Calculated properties

## monoclinic Gd₂MgTiO₆ (No. 14)
r2SCAN results
magnetic moment per atom: 0.00 μB per atom

## tetragonal MgCo₂AlSe₄ (No. 82)
r2SCAN results
largest site-resolved magnetic moment: 2.16 Bohr magnetons
μ_0M_s: 0.00 T

## AgAsS2 (Pc)
PBE results
magnetic moment per atom: 0.00 μB per atom

## tetragonal manganese(II) fluoride (MnF₂) (No. 137)
HSE06 results
HSE06 band gap reduction on ferromagnetic spin alignment: 0.66 eV
HSE06 band gap E_g for ferromagnetic ordering: 4.58 eV